| Crystal | System | Theory | Remark | Result |
|---|---|---|---|---|
| bare Ru(0001) | one impact of a neutral 25 eV H atom, incident along the normal, on a line that passes 0.77 Å from Ru at the top and 1.30 Å from Ru 2.0 Å below the top, slab at 0 K, depths below the host's highest atom, negative above it | r²SCAN molecular dynamics | one trajectory, not a mean; leaves out the loss to the electrons, which may be larger | instantaneous penetration depth of the projectile at 0.1 fs -2.71 Å; instantaneous penetration depth of the projectile at 1 fs -2.08 Å; instantaneous penetration depth of the projectile at 1.9 fs -1.45 Å; instantaneous penetration depth of the projectile at 2.8 fs -0.82 Å; instantaneous penetration depth of the projectile at 3.8 fs -0.25 Å; instantaneous penetration depth of the projectile at 4.8 fs 0.16 Å |
| bare W(110) | one impact of a neutral 50 eV Ar atom, incident along the normal, aimed at a point 0.1 Å from the middle of the widest gap between the top atoms, on a line that passes 1.57 Å from W at the top and 1.73 Å from W at the top, slab at 0 K, depths below the host's highest atom, negative above it | r²SCAN molecular dynamics | one trajectory, not a mean | instantaneous penetration depth of the projectile at 0.8 fs -3.97 Å; instantaneous penetration depth of the projectile at 5 fs -3.32 Å; instantaneous penetration depth of the projectile at 9.2 fs -2.67 Å; instantaneous penetration depth of the projectile at 13.4 fs -2.02 Å; instantaneous penetration depth of the projectile at 17.8 fs -1.37 Å; instantaneous penetration depth of the projectile at 22.4 fs -0.73 Å |
| AlN(0001) with 0.75 ML NH2 and 0.25 ML NH3 on top Al sites | one impact of a neutral 50 eV Ar atom, normal incidence, trajectory passing 0.88 Å from a H atom 0.5 Å above the top and 0.77 Å from a H atom 0.3 Å above the top, slab at 0 K, depth measured down from the host's highest atom, negative above it | r²SCAN molecular dynamics | one trajectory, not a mean | instantaneous penetration depth of the projectile at 27.8 fs -0.19 Å; instantaneous penetration depth of the projectile at 38 fs 0.36 Å; instantaneous penetration depth of the projectile at 64.9 fs 1.49 Å; instantaneous penetration depth of the projectile at 136.7 fs 0.22 Å; instantaneous penetration depth of the projectile at 182.7 fs -1.64 Å; instantaneous penetration depth of the projectile at 210.2 fs -2.84 Å |
| Ge(100)-(2×1) with Cl-saturated dimers (1 Cl on each dimer Ge) | one impact of a neutral 25 eV Ar atom, incident at 0° to the surface normal, trajectory 0.90 Å from Cl (height 2.0 Å above the top) and 0.65 Å from a top-level Ge, 0 K slab, depth zero at the host's highest atom and increasing inward | r²SCAN molecular dynamics | one trajectory, not a mean | instantaneous penetration depth of the projectile at 1.2 fs -5.60 Å; instantaneous penetration depth of the projectile at 7.1 fs -4.95 Å; instantaneous penetration depth of the projectile at 13 fs -4.30 Å; instantaneous penetration depth of the projectile at 19.3 fs -3.66 Å; instantaneous penetration depth of the projectile at 25.1 fs -3.16 Å; instantaneous penetration depth of the projectile at 26.9 fs -3.04 Å |
| bare Si(100), with buckled dimers (p(2×2)) | one impact of a neutral 50 eV Kr atom, incident along the normal, aimed at a point 0.1 Å from the highest Si atom, on a line that passes 0.10 Å from Si at the top and 1.82 Å from Si 1.4 Å below the top, slab at 0 K, depths below the host's highest atom, negative above it | r²SCAN molecular dynamics | the slab is thin for this impact; one trajectory, not a mean | instantaneous penetration depth of the projectile at 36.1 fs -0.63 Å; instantaneous penetration depth of the projectile at 49.1 fs 0.01 Å; instantaneous penetration depth of the projectile at 118.4 fs 2.49 Å; instantaneous penetration depth of the projectile at 241.8 fs 3.82 Å; instantaneous penetration depth of the projectile at 367.8 fs 4.32 Å; instantaneous penetration depth of the projectile at 535.8 fs 3.93 Å |
| WSe2 monolayer | one impact of a neutral 25 eV Kr atom, incidence 0° from the normal, target 0.1 Å from the outermost W, straight path 1.84 Å and 1.87 Å from two Se atoms at the top, T_slab = 0 K, depth counted down from the host's highest atom, negative above | r²SCAN molecular dynamics | one trajectory, not a mean | instantaneous penetration depth of the projectile at 78.8 fs -0.49 Å; instantaneous penetration depth of the projectile at 114.7 fs -1.20 Å; instantaneous penetration depth of the projectile at 141.5 fs -1.86 Å; instantaneous penetration depth of the projectile at 164.7 fs -2.51 Å; instantaneous penetration depth of the projectile at 186.3 fs -3.17 Å |
| aminated monoclinic HfO2(001), with 3.8 bridging NH2 and 3.8 bridging OH per nm², after adding 3.8 HF per nm² | one impact of a neutral 25 eV Ar atom, incident along the normal, on a line that passes 0.12 Å from F 0.3 Å above the top and 1.94 Å from Hf 0.8 Å below the top, slab at 0 K, depths below the host's highest atom, negative above it | r²SCAN molecular dynamics | one trajectory, not a mean | instantaneous penetration depth of the projectile at 70 fs -0.69 Å; instantaneous penetration depth of the projectile at 110.5 fs -1.19 Å; instantaneous penetration depth of the projectile at 160 fs -2.37 Å; instantaneous penetration depth of the projectile at 184 fs -2.98 Å; instantaneous penetration depth of the projectile at 206.5 fs -3.56 Å; instantaneous penetration depth of the projectile at 251.5 fs -4.73 Å |
| F- and NH-containing amorphous Si3N4 after atomic rearrangement | one impact of a neutral 50 eV Ar atom, incidence along the surface normal, lateral distance 0.33 Å to the H atom 1.0 Å below the top and 0.78 Å to the N atom 1.8 Å below the top, slab temperature 0 K, at peak projectile force | r²SCAN molecular dynamics | the slab is thin for this impact; one trajectory, not a mean; a learned potential made the glass | projectile depth d below the host's uppermost atom (d < 0 above it) 0.43 Å |
| free-standing SLG | one impact of a neutral 50 eV Ar atom, incidence angle 55° from the surface normal, impact parameters 1.92 and 1.27 Å to two top-layer C atoms, slab at 0 K, depth measured from the topmost host atom, positive inward | r²SCAN molecular dynamics | one trajectory, not a mean | instantaneous penetration depth of the projectile at 26.5 fs -1.38 Å; instantaneous penetration depth of the projectile at 27.4 fs -1.34 Å; instantaneous penetration depth of the projectile at 36.5 fs -1.19 Å; instantaneous penetration depth of the projectile at 54.1 fs -1.72 Å; instantaneous penetration depth of the projectile at 72.1 fs -2.73 Å; instantaneous penetration depth of the projectile at 84.1 fs -3.43 Å |
| clean Mo(110) | one impact of a neutral 5 eV Cl atom, normal impact, in-plane distance from the aim point 0.87 Å for outermost-layer Mo and 0.84 Å for Mo at depth 2.1 Å, sample at 0 K, depths referenced to the topmost host atom, negative outward | r²SCAN molecular dynamics | one trajectory, not a mean | instantaneous penetration depth of the projectile at 1.3 fs -3.42 Å; instantaneous penetration depth of the projectile at 11.1 fs -2.79 Å; instantaneous penetration depth of the projectile at 20.4 fs -2.15 Å; instantaneous penetration depth of the projectile at 32.3 fs -1.47 Å; instantaneous penetration depth of the projectile at 46.8 fs -1.43 Å; instantaneous penetration depth of the projectile at 59.9 fs -1.69 Å |
| clean amorphous InGaZnO4 surface | one impact of a neutral 15 eV Ar atom, θi = 0°, aim point 0.1 Å off the centre of the largest gap between the top atoms, impact parameters 1.13 Å to O (1.8 Å below the top) and 1.83 Å to Zn (2.4 Å below the top), T = 0 K, depth zero at the host's topmost atom and positive inward | r²SCAN molecular dynamics | one trajectory, not a mean; a learned potential made the glass | instantaneous penetration depth of the projectile at 1.3 fs -1.34 Å; instantaneous penetration depth of the projectile at 8.9 fs -0.69 Å; instantaneous penetration depth of the projectile at 16.7 fs -0.04 Å; instantaneous penetration depth of the projectile at 25.1 fs 0.60 Å; instantaneous penetration depth of the projectile at 34.9 fs 1.18 Å; instantaneous penetration depth of the projectile at 46.1 fs 1.69 Å |